{"compound": "LaZrPd2", "system": "(110) film, about 7 Å thick (on the ordered crystal's own axes), with Sc for the outermost La", "method": "BLYP", "remark": "doubtful", "N(E) within ~0.2 eV of EF [states/eV per atom]": 1.064}
{"compound": "orthorhombic Ag1 Au5(010) surface", "space_group": "#65", "system": "t_film = 12.4 Å", "method": "r2SCAN+D3(BJ)", "N(E) within ~0.2 eV of EF [states/eV per atom]": 0.271}
{"compound": "cubic palladium diselenide", "method": "TPSS", "N(E) within ~0.4 eV of EF [states/eV per atom]": 0.595}
{"compound": "tetragonal Ag8 In1(100) surface", "space_group": "#139", "system": "t_film = 17.3 Å", "method": "SevenNet-0 (machine-learned potential)", "surface energy γ [J/m2]": 0.9}
{"compound": "monoclinic Mo1 S2 Se1 Te1 Ti1", "space_group": "#6", "method": "r2SCAN+D3(BJ)", "remark": "doubtful: the cell and its end members may not have kept one structure", "mixing enthalpy with respect to Pm Mo2S2SeTe and Pm Ti2S2SeTe [meV per atom]": 39.15}
{"compound": "L12 NbRu3", "space_group": "#221", "system": "point defect Co_Ru, doped with 4.17% cobalt", "method": "r2SCAN", "N(E) within ~0.4 eV of EF [states/eV per atom]": 1.054}
{"compound": "tetragonal La1 Se1 Sn1(100) surface", "space_group": "#129", "system": "t_film = 8.4 Å", "method": "HSE12", "remark": "doubtful", "calculated band gap [eV]": 0.3}
{"compound": "GeCu2O4", "space_group": "C2/c", "system": "Fe substituting for Ge, 1 in 4", "method": "HSE06", "remark": "doubtful: a hybrid seldom loses a moment, so this one has probably kept a false state from its start", "calculated widest gap in the density of states around EF [eV]": 2.217, "calculated highest occupied to lowest unoccupied eigenvalue gap [eV]": 0.478, "net magnetic moment of the simulation cell (spin only) [Bohr magnetons]": 0.000, "largest on-site spin moment [Bohr magnetons]": 3.786}
{"compound": "tetragonal Ga8 Ni1 Pt5 Sr2", "space_group": "#139", "system": "near configuration", "method": "r2SCAN", "closest separation of the Ni atom pair [Å]": 2.509}
{"compound": "tetragonal Br4 Cs3 In1", "space_group": "#139", "method": "PBEsol", "conduction-band effective mass [m_e]": 0.62}
{"compound": "rhombohedral Ga6 In1 N7", "space_group": "#146", "method": "HSE06", "calculated widest gap in the density of states around EF [eV]": 2.519, "calculated highest occupied to lowest unoccupied eigenvalue gap [eV]": 2.519}
{"compound": "monoclinic Au1 Ba8 In2(001) surface", "space_group": "#12", "system": "t_film = 7.6 Å", "method": "PET-OMAD-S (machine-learned potential)", "surface energy γ [J/m2]": 0.3}
{"compound": "monoclinic Ca1 Cu1 Te3 Y1(010) surface", "space_group": "#11", "system": "t_film = 6.3 Å", "method": "PBEsol", "surface energy γ [J/m2]": 0.8}
{"compound": "MgPb2S2Se", "space_group": "P-3m1", "method": "SevenNet-l3i5 (machine-learned potential)", "c44 [GPa]": 36.80, "VRH Poisson's ratio": 0.304, "longitudinal acoustic velocity (polycrystalline average) [km/s]": 3.738, "transverse acoustic velocity vT in polycrystalline form [km/s]": 1.982, "θD from the mean sound velocity [K]": 226.0}
{"compound": "BiTe2", "space_group": "C2/m", "system": "sheet, 2 layers", "method": "TM", "ionization energy [eV]": 4.6}
{"compound": "tetragonal Al3 Co2 Ti1", "space_group": "#123", "method": "PBEsol+SOC", "N(E) within ~0.2 eV of EF [states/eV per atom]": 0.528}
{"compound": "hexagonal As3 Ga3 Y10", "space_group": "#189", "system": "point defect Hf_Y (8-fold site), doped with 10% hafnium", "method": "HSE06", "N(E) within ~0.4 eV of EF [states/eV per atom]": 0.476}
{"compound": "PdNi3Ga3Al", "space_group": "R3", "method": "HSE06", "N(E) within ~0.4 eV of EF [states/eV per atom]": 0.261}
{"compound": "orthorhombic B1 Y1(100) surface", "space_group": "#63", "system": "t_film = 8.8 Å", "method": "r2SCAN", "N(E) within ~0.2 eV of EF [states/eV per atom]": 0.631}
{"compound": "rhombohedral Mg3V2O8 (magnesium orthovanadate)", "space_group": "#166", "method": "r2SCAN+D3(BJ)-ATM", "ΔHf [eV/atom]": -2.8}
{"compound": "tetragonal In5 Rh2 Zn1", "space_group": "#84", "method": "PBEsol", "N(E) within ~0.4 eV of EF [states/eV per atom]": 0.328, "Hill shear modulus [GPa]": 45.32, "isotropic Young's modulus in the Voigt–Reuss–Hill (VRH) scheme [GPa]": 117.3, "c11 [GPa]": 158.8, "c12 [GPa]": 62.59, "c13 [GPa]": 74.76}
{"compound": "rhombohedral Hf3 N7 Ti4", "space_group": "#166", "method": "r2SCAN", "cell parameter a [Å]": 3.100, "lattice parameter c [Å]": 52.67}
{"compound": "orthorhombic Fe1 Rb1 S2", "space_group": "#71", "system": "point defect Mg_Fe, substituted fraction x = 1/8", "method": "HSE06", "calculated widest gap in the density of states around EF [eV]": 1.560, "calculated highest occupied to lowest unoccupied eigenvalue gap [eV]": 0.375, "net magnetic moment of the simulation cell (spin only) [Bohr magnetons]": 4, "largest on-site spin moment [Bohr magnetons]": 3.700}
{"compound": "rhombohedral C7 Ta6 V1", "space_group": "#166", "method": "HISS", "N(E) within ~0.4 eV of EF [states/eV per atom]": 0.272}